{"compound": "dissociation of adsorbed HCOOH into COOH* and H* on Ru(0001) bearing 1.3 2,4-dimethylpentadienyl per nm²", "system": "1.59 nm² cell, dmpd: 2,4-dimethylpentadienyl", "method": "r2SCAN+rVV10//rev-vdW-DF2", "remark": "the same calculation in rev-vdW-DF2 missed its lab check on clean surfaces' barriers; the saddle has no imaginary mode on a rigid slab; the clean surface's cell may differ in width", "ΔΔE_TS (covered − clean, each vs. gas phase) [eV]": 0.22}
{"compound": "the reaction Al(CH3)2Cl* → Al(CH3)2* + Cl* on Al-terminated Al3Ti(110) precovered with 15.0 F per nm²", "system": "1.4 nm² cell", "method": "rev-vdW-DF2", "remark": "this method missed its lab check on clean surfaces' barriers; the layer has a lower arrangement that the search missed; the surface itself rearranges; the layer rearranges into a higher form than its reference, and a lower one may exist; may include a further rebuilding of the surface; only an estimate, as no saddle converged; it binds differently on the clean surface; the clean surface's value is doubtful", "ΔΔE_TS (covered − clean, each vs. gas phase) [eV]": 0.06}
{"compound": "reaction SiH3N(CH3)2* → N(CH3)2* + SiH3* on Si-terminated MnP-type RhSi(011) (axes b < a < c) precovered with 3.8 CH2CHCH2 per nm²", "system": "A = 1.58 nm²", "method": "RPBE//rev-vdW-DF2", "remark": "the layer has a lower arrangement that the search missed; the layer rearranges into a higher form than its reference, and a lower one may exist; only an estimate, as no saddle converged", "ΔΔE_TS (covered − clean, each vs. gas phase) [eV]": 0.57}
{"compound": "the reaction SiH3Cl* → SiH3* + Cl* on Ni/Si-terminated NiSi(111) precovered with 1.9 (Cp) per nm²", "system": "1.54 nm² cell", "method": "RPBE//rev-vdW-DF2", "remark": "the clean surface was searched harder than the layer; it binds differently on the clean surface; the clean surface's cell may differ in width", "ΔΔE_TS (covered − clean, each vs. gas phase) [eV]": -0.32}
{"compound": "CH₃OH* + F* → CH₃O* + HF* on Rh(111) (9.9 F/nm² precoverage)", "system": "A = 1.01 nm²", "method": "r2SCAN+rVV10//rev-vdW-DF2", "remark": "the same calculation in rev-vdW-DF2 missed its lab check on clean surfaces' barriers; the slab's lower magnetic state isn't used; it binds differently on the clean surface", "ΔΔE_TS (covered − clean, each vs. gas phase) [eV]": 0.50}
{"compound": "reaction chd* → cyclo[CH2CHCHCHCHCH]* + H* on Mo(110) precovered with 1.7 PhEt per nm²", "system": "1.75 nm² cell, PhEt: ethylbenzene, chd: 1,3-cyclohexadiene", "method": "rev-vdW-DF2", "remark": "this method missed its lab check on clean surfaces' barriers; the layer rearranges into a higher form than its reference, and a lower one may exist; the search may have missed a lower arrangement of the layer; the clean surface's cell may differ in width", "ΔΔE_TS (covered − clean, each vs. gas phase) [eV]": 0.49}
{"compound": "the reaction MoO2Br2* → MoO2Br* + Br* on Si-terminated tetragonal MoSi2(112) precovered with 4.0 N(CH3)2 per nm²", "system": "1.24 nm² cell", "method": "rev-vdW-DF2", "remark": "this method missed its lab check on clean surfaces' barriers; the saddle has no imaginary mode on a rigid slab; the surface itself rearranges", "ΔΔE_TS (covered − clean, each vs. gas phase) [eV]": 0.66}
{"compound": "SiH₄(ads) → SiH₃(ads) + H(ads) on Si-terminated PtSi(011), axes b < a < c, at an Cl precoverage of 6.3 nm⁻²", "system": "A = 1.58 nm²", "method": "optB88-vdW//rev-vdW-DF2", "remark": "the same calculation in rev-vdW-DF2 missed its lab check on clean surfaces' barriers; the surface itself rearranges; it binds differently on the clean surface", "ΔΔE_TS (covered − clean, each vs. gas phase) [eV]": 0.03}
{"compound": "reaction Cu(hfac)2* → Cu(hfac)* + hfac* on Al-terminated θ-CuAl2(001) precovered with 21.9 Cu per nm²", "system": "1.83 nm² cell, hfac: hexafluoroacetylacetonate", "method": "r2SCAN+rVV10//rev-vdW-DF2", "remark": "the same calculation in rev-vdW-DF2 missed its lab check on clean surfaces' barriers; the surface itself rearranges; counts from the reactant's rearranged layer; the layer is metastable; only an estimate, as no saddle converged; it binds differently on the clean surface", "ΔΔE_TS (covered − clean, each vs. gas phase) [eV]": 2.04}
{"compound": "Ir(acac)3* → Ir(acac)2* + acac* step on iridium (211) bearing 5.5 adsorbed CH₃ per nm²", "system": "1.82 nm² cell, acac: acetylacetonate", "method": "rev-vdW-DF2", "remark": "this method missed its lab check on clean surfaces' barriers; the clean surface's value is doubtful", "ΔΔE_TS (covered − clean, each vs. gas phase) [eV]": 3.39}
{"compound": "the reaction SiH2Cl2* → SiH2Cl* + Cl* on Si-terminated NbSi2(10-12) precovered with 9.1 Cl per nm²", "system": "1.53 nm² cell", "method": "r2SCAN+rVV10//rev-vdW-DF2", "remark": "the same calculation in rev-vdW-DF2 missed its lab check on clean surfaces' barriers; the layer has a lower arrangement that the search missed; the surface itself rearranges; counts from the reactant's rearranged layer; the top may be too high, as its layer is in a higher form than the reactant's; the search may have missed a lower arrangement of the layer; may include a further rebuilding of the surface; only an estimate, as no saddle converged; it binds differently on the clean surface", "ΔΔE_TS (covered − clean, each vs. gas phase) [eV]": 2.35}
{"compound": "surface reaction TaBr₅* → TaBr₄* + Br* over Si-terminated TaSi₂(10-12) with a preadsorbed Br density of 6.5 per nm²", "system": "A = 1.53 nm²", "method": "rev-vdW-DF2", "remark": "this method missed its lab check on clean surfaces' barriers; the clean surface was searched harder than the layer; only an estimate, as no saddle converged; it binds differently on the clean surface", "ΔΔE_TS (covered − clean, each vs. gas phase) [eV]": 2.94}
{"compound": "the reaction Rh(PF3)* → Rh* + PF3* on Al/Rh-terminated RhAl(110) precovered with 7.9 P per nm²", "system": "1.01 nm² cell", "method": "optB88-vdW//rev-vdW-DF2", "remark": "the same calculation in rev-vdW-DF2 missed its lab check on clean surfaces' barriers; the layer has a lower arrangement that the search missed; the surface itself rearranges; counts from the reactant's rearranged layer; the top may be too high, as its layer is in a higher form than the reactant's; the search may have missed a lower arrangement of the layer; the barrier may be too low, as DFT didn't follow the whole path; it binds differently on the clean surface", "ΔΔE_TS (covered − clean, each vs. gas phase) [eV]": -0.46}
{"compound": "the reaction ScCp2Cl* + H* → ScCpCl* + CpH* on Al/Sc-terminated Al3Sc(111) precovered with 10.3 H per nm²", "system": "2.03 nm² cell", "method": "RPBE//rev-vdW-DF2", "remark": "only an estimate, as no saddle converged; the clean surface's cell may differ in width; the clean surface's value is doubtful; it binds differently on the clean surface", "ΔΔE_TS (covered − clean, each vs. gas phase) [eV]": 1.43}
{"compound": "SiH₃CH₃* → SiH₂CH₃* + H* on Br-precovered, Si-terminated tetragonal WSi₂(112) (6.4 Br/nm²)", "system": "A = 1.24 nm²", "method": "optB88-vdW//rev-vdW-DF2", "remark": "the same calculation in rev-vdW-DF2 missed its lab check on clean surfaces' barriers; the layer has a lower arrangement that the search missed; the surface itself rearranges; it binds differently on the clean surface", "ΔΔE_TS (covered − clean, each vs. gas phase) [eV]": 0.63}
{"compound": "the reaction SiH2Cl2* → SiH2Cl* + Cl* on Ni-terminated δ-Ni2Si(100) (axes b < a < c) precovered with 13.4 Si per nm²", "system": "1.05 nm² cell", "method": "r2SCAN+rVV10//rev-vdW-DF2", "remark": "the same calculation in rev-vdW-DF2 missed its lab check on clean surfaces' barriers; the surface itself rearranges; it binds differently on the clean surface", "ΔΔE_TS (covered − clean, each vs. gas phase) [eV]": 1.40}
{"compound": "the reaction Al(CH3CH(CH2)CH3)3* → Al(CH3CH(CH2)CH3)2* + CH3CH(CH2)CH3* on Al/Ni-terminated NiAl(110) precovered with 1.8 PF3 per nm²", "system": "1.64 nm² cell", "method": "optB88-vdW//rev-vdW-DF2", "remark": "the same calculation in rev-vdW-DF2 missed its lab check on clean surfaces' barriers; the saddle has no imaginary mode on a rigid slab; the clean surface's value is doubtful", "ΔΔE_TS (covered − clean, each vs. gas phase) [eV]": -0.19}
{"compound": "reaction Ru(dmbd)(CO)3* → Ru(CH3C(CH2)C(CH2)CH2)(CO)3* + H* on Al-terminated RuAl(100) precovered with 22.3 Ru per nm²", "system": "1.61 nm² cell, dmbd: 2,3-dimethylbutadiene", "method": "rev-vdW-DF2", "remark": "this method missed its lab check on clean surfaces' barriers; the search may have missed a lower arrangement of the layer; it binds differently on the clean surface", "ΔΔE_TS (covered − clean, each vs. gas phase) [eV]": -4.65}
{"compound": "reaction Co(iPr-amd)2* → Co(CH3CH(CH3)NC(CH3)NC(CH3)CH3)(iPr-amd)* + H* on Co/Si-terminated CoSi(100) precovered with 14.1 Si per nm²", "system": "1.56 nm² cell, iPr-amd: N,N'-diisopropylacetamidinate", "method": "RPBE//rev-vdW-DF2", "remark": "the surface itself rearranges; DFT didn't follow the whole path; may be bound too weakly, as this method favours another spin; it binds differently on the clean surface", "ΔΔE_TS (covered − clean, each vs. gas phase) [eV]": 2.04}
{"compound": "dissociation of adsorbed SiH₃CH₃ into adsorbed CH₃ and SiH₃ on the Si-terminated NiSi₂(111) surface precovered with 15.6 silicon atoms per nm²", "system": "A = 1.15 nm²", "method": "rev-vdW-DF2", "remark": "this method missed its lab check on clean surfaces' barriers; it binds differently on the clean surface", "ΔΔE_TS (covered − clean, each vs. gas phase) [eV]": 0.20}
{"compound": "the reaction C2H2* → 2 CH* on Si-terminated Mo3Si(110) precovered with 11.8 N per nm²", "system": "1.35 nm² cell", "method": "r2SCAN+rVV10//rev-vdW-DF2", "remark": "the same calculation in rev-vdW-DF2 missed its lab check on clean surfaces' barriers; the layer has a lower arrangement that the search missed; the surface itself rearranges; the layer rearranges into a lower form than its reference; may include a further rebuilding of the surface", "ΔΔE_TS (covered − clean, each vs. gas phase) [eV]": -0.05}
{"compound": "reaction Ir(CH2CHCH2)(CH2CCH2)* → Ir(CH2CHCH2)* + CH2CCH2* on Si-terminated IrSi(011) (axes b < a < c) precovered with 15.3 Si per nm²", "system": "A = 1.57 nm²", "method": "optB88-vdW//rev-vdW-DF2", "remark": "the same calculation in rev-vdW-DF2 missed its lab check on clean surfaces' barriers; the saddle has no imaginary mode on a rigid slab; the surface itself rearranges; the layer is metastable; the saddle is mainly another motion than the bond's breaking; it binds differently on the clean surface", "ΔΔE_TS (covered − clean, each vs. gas phase) [eV]": -0.64}
{"compound": "SiH₂I₂* → SiHI₂* + H* on CsCl-type RuSi(110), Ru/Si termination, 2.1 C(CH2)3 per nm² precoverage", "system": "0.97 nm² cell, tmm: trimethylenemethane", "method": "RPBE//rev-vdW-DF2", "remark": "the surface itself rearranges; the layer rearranges into a higher form than its reference, and a lower one may exist; the barrier may be too low, as DFT didn't follow the whole path; the clean surface's value is doubtful", "ΔΔE_TS (covered − clean, each vs. gas phase) [eV]": 0.81}
{"compound": "TaBr₅* → TaBr₄* + Br* on Al₃Ta(110), Al-terminated, 3.6 CH₃CH(CH₂)CH₃ nm⁻² precoverage", "system": "A = 1.4 nm²", "method": "optB88-vdW//rev-vdW-DF2", "remark": "the same calculation in rev-vdW-DF2 missed its lab check on clean surfaces' barriers; the layer rearranges into a higher form than its reference, and a lower one may exist; it binds differently on the clean surface", "ΔΔE_TS (covered − clean, each vs. gas phase) [eV]": 1.96}